Calculated properties

With PBEsol0, we obtain for a neutral O vacancy (next to 1 Al) in CdAl2SnO6 [P-3m1] (30-atom cell) a calculated widest gap near the Fermi level of 2.149 eV and a calculated gap between filled and empty levels of 2.149 eV.
With PET-OMAD-S (machine-learned potential), we obtain for a neutral Ga vacancy (site 1 of 3) in Y2RuPt3Ga4 [P-4m2] (30-atom cell, from the pure elements) a defect formation energy of 1.57 eV.
With DD-r2SCANH, we obtain for monoclinic Cs2CeI5Br [Cm] a calculated band gap of 2.51 eV.
Calculations on the (11-20) surface plane of trigonal Hf2ZrC2N [P3m1] (8.1 Å thick film) with hybrid DFT (HSE06) yield a work function of 3.19 eV.